Computed values

When the gas-phase dissociative ionization e⁻ + AlMe(OEt) → Al(OEt)⁺ + CH3 + 2 e⁻ is calculated with r²SCAN-D4//ωB97X-D3(BJ) (remark: not checked against measurements), the thermochemical threshold E_th(0 K) is 9.88 eV.
We ran r²SCAN-D4//ωB97X-D3(BJ) on the gas-phase dissociative electron attachment e⁻ + PHMe2 → PHMe + CH3⁻ (remark: not checked against measurements) and found that its thermochemical threshold E_th(0 K) is 2.92 eV.
When the gas-phase dissociative electron attachment e⁻ + tBu-amd → (CH3)2CNC(CH3)NC(CH3)3⁻ + CH3 (parent molecule: the neutral radical of the N,N'-di-tert-butylacetamidinato ligand) is calculated with PBE0-D3(BJ)//ωB97X-D3(BJ) (remark: not checked against measurements), the thermochemical threshold E_th(0 K) is 0.91 eV.
We ran ωB97M-V//ωB97X-D3(BJ) on the reaction VO(OH)₂(g) + e⁻ → V(OH)₂⁺(g) + O⁻(g) + e⁻ (remark: not checked against measurements; unsure, as CCSD(T) disagrees) and found that its thermochemical threshold E_th(0 K) is 11.85 eV.
When the dissociative attachment process e + SiHBr₂I → H⁻ + SiBr₂I in the gas phase is calculated with r²SCAN-D4//ωB97X-D3(BJ) (remark: not checked against measurements), the thermochemical threshold E_th(0 K) is 2.76 eV.
We ran PBE0-D3(BJ)//ωB97X-D3(BJ) on the gas-phase dissociative ionization e⁻ + Ga(tBu)2 → Ga(tBu)⁺ + tBu + 2 e⁻ (remark: not checked against measurements) and found that its thermochemical threshold E_th(0 K) is 7.61 eV.
We ran r²SCAN-D4//ωB97X-D3(BJ) on the gas-phase EI fragmentation pathway MoO₂Cl(OH) + e⁻ → [MoO₂Cl]⁺ + OH + 2e⁻ (remark: not checked against measurements) and found that its thermochemical threshold E_th(0 K) is 13.89 eV.
When the reaction CoOF₂(g) + e⁻ → CoOF⁺(g) + F⁻(g) + e⁻ is calculated with PBE0-D3(BJ)//ωB97X-D3(BJ) (remark: not checked against measurements; a ground state's spin is unsure), the thermochemical threshold E_th(0 K) is 10.68 eV.
When the gas-phase dissociative ionization e⁻ + Al(GeH3)Cl2 → Al(GeH3)Cl + Cl⁺ + 2 e⁻ is calculated with r²SCAN-D4//ωB97X-D3(BJ) (remark: not checked against measurements), the thermochemical threshold E_th(0 K) is 17.93 eV.
When the gas-phase dissociative electron attachment e⁻ + In(EtCp)Me → In(EtCp) + CH3⁻ is calculated with PBE0-D3(BJ)//ωB97X-D3(BJ) (remark: not checked against measurements), the thermochemical threshold E_th(0 K) is 0.34 eV.
When the gas-phase dissociative ionization e⁻ + Sn(OtBu)4 → Sn(OtBu)3⁺ + OtBu + 2 e⁻ is calculated with ωB97M-V//ωB97X-D3(BJ) (remark: not checked against measurements), the thermochemical threshold E_th(0 K) is 10.27 eV.
When the dissociative attachment process e + SiF₃O → F⁻ + SiOF₂ in the gas phase is calculated with CCSD(T)//ωB97X-D3(BJ) (remark: not checked against measurements), the thermochemical threshold E_th(0 K) is 0.86 eV.
When the gas-phase dissociative ionization e⁻ + TiCl(OEt) → Ti(OEt) + Cl⁺ + 2 e⁻ is calculated with ωB97M-V//ωB97X-D3(BJ) (remark: not checked against measurements; a ground state's spin is unsure), the thermochemical threshold E_th(0 K) is 18.27 eV.
When the gas-phase dissociative ionization e⁻ + AlMePh → AlMe + Ph⁺ + 2 e⁻ is calculated with CCSD(T)//ωB97X-D3(BJ) (remark: not checked against measurements), the thermochemical threshold E_th(0 K) is 10.55 eV.
We ran r²SCAN-D4//ωB97X-D3(BJ) on the gas-phase dissociative electron attachment e⁻ + AuMe(C2H4) → Au(C2H4)⁻ (as loosely held pieces) + CH3 (remark: not checked against measurements) and found that its thermochemical threshold E_th(0 K) is 1.53 eV.
We ran B2GP-PLYP-D3(BJ)//ωB97X-D3(BJ) on the gas-phase ion-pair formation e⁻ + Ni(CO)3(CNMe) → Ni(CO)2(CNMe)⁻ + CO⁺ + e⁻ (CNMe: methyl isocyanide) (remark: not checked against measurements) and found that its thermochemical threshold E_th(0 K) is 15.16 eV.
We ran PBE0-D3(BJ)//ωB97X-D3(BJ) on the gas-phase ion-pair formation e⁻ + MoOF2 → MoOF⁺ + F⁻ + e⁻ (remark: not checked against measurements) and found that its thermochemical threshold E_th(0 K) is 10.75 eV.
We ran CCSD(T)//ωB97X-D3(BJ) on the gas-phase dissociative electron attachment e⁻ + Te(CF3) → Te⁻ + CF3 (remark: not checked against measurements) and found that its thermochemical threshold E_th(0 K) is 0.24 eV.
We ran B2GP-PLYP-D3(BJ)//ωB97X-D3(BJ) on the gas-phase dissociative electron attachment e⁻ + MoCl2(PMe3) → MoCl(PMe3)⁻ + Cl (remark: not checked against measurements; spin-contaminated; an electronic state is unsure) and found that its thermochemical threshold E_th(0 K) is 3.94 eV.
We ran CCSD(T)//ωB97X-D3(BJ) on the reaction WF₃Cl₃(g) + e⁻ → WF₃Cl₂⁻(g) + Cl(g) (remark: not checked against measurements; a large triples correction) and found that its thermochemical threshold E_th(0 K) is -0.45 eV.
When the gas-phase dissociative ionization e⁻ + RuCp(SiH3)(CO) → RuCp(CO)⁺ + SiH3 + 2 e⁻ is calculated with ωB97M-V//ωB97X-D3(BJ) (remark: not checked against measurements), the thermochemical threshold E_th(0 K) is 9.86 eV.
We ran PBE0-D3(BJ)//ωB97X-D3(BJ) on the gas-phase electron-impact dissociative ionization C₂H + e⁻ → H⁺ + C2 + 2e⁻ (parent molecule: ethynyl radical) (remark: not checked against measurements) and found that its thermochemical threshold E_th(0 K) is 18.58 eV.
We ran r²SCAN-D4//ωB97X-D3(BJ) on the gas-phase dissociative ionization e⁻ + GeF4(PMe3) → GeF3(PMe3)⁺ (as loosely held pieces) + F + 2 e⁻ (remark: not checked against measurements) and found that its thermochemical threshold E_th(0 K) is 10.58 eV.
We ran ωB97M-V//ωB97X-D3(BJ) on the dissociative attachment process e + NiHI → I⁻ + NiH in the gas phase (remark: not checked against measurements) and found that its thermochemical threshold E_th(0 K) is -0.82 eV.
When the gas-phase dissociative ionization e⁻ + Si(NMe2)(OMe) → Si(NMe2) + OCH3⁺ (rearranged) + 2 e⁻ is calculated with B2GP-PLYP-D3(BJ)//ωB97X-D3(BJ) (remark: not checked against measurements), the thermochemical threshold E_th(0 K) is 11.73 eV.
When the InBr₂⁺ + I + 2e⁻ channel in electron ionization of gaseous InBr₂I is calculated with B2GP-PLYP-D3(BJ)//ωB97X-D3(BJ) (remark: not checked against measurements), the thermochemical threshold E_th(0 K) is 10.41 eV.
When the gas-phase dissociative electron attachment e⁻ + Se(NHMe)2 → Se(NHMe)⁻ + NHMe is calculated with ωB97M-V//ωB97X-D3(BJ) (remark: not checked against measurements), the thermochemical threshold E_th(0 K) is 0.75 eV.
We ran CCSD(T)//ωB97X-D3(BJ) on the gas-phase dissociative electron attachment e⁻ + TiH3(SH) → TiH2(SH)⁻ + H (remark: not checked against measurements) and found that its thermochemical threshold E_th(0 K) is 1.03 eV.
When the gas-phase dissociative ionization e⁻ + Ru(EtCp)Et(CO)2 → Ru(EtCp)Et(CO) + CO⁺ + 2 e⁻ is calculated with B2GP-PLYP-D3(BJ)//ωB97X-D3(BJ) (remark: not checked against measurements), the thermochemical threshold E_th(0 K) is 15.69 eV.
We ran ωB97M-V//ωB97X-D3(BJ) on the gas-phase electron-impact dissociative ionization CuCl₂ + e⁻ → Cl⁺ + CuCl + 2e⁻ (remark: not checked against measurements; the double hybrid and the other functionals disagree) and found that its thermochemical threshold E_th(0 K) is 15.52 eV.
We ran PBE0-D3(BJ)//ωB97X-D3(BJ) on the gas-phase dissociative ionization e⁻ + Mo(EtCp)(NO) → Mo(NO) + EtCp⁺ + 2 e⁻ (remark: not checked against measurements; a ground state's spin is unsure) and found that its thermochemical threshold E_th(0 K) is 11.32 eV.
When the gas-phase dissociative electron attachment e⁻ + SeH(SiMe3) → SeH⁻ + SiMe3 is calculated with ωB97M-V//ωB97X-D3(BJ) (remark: not checked against measurements), the thermochemical threshold E_th(0 K) is 1.48 eV.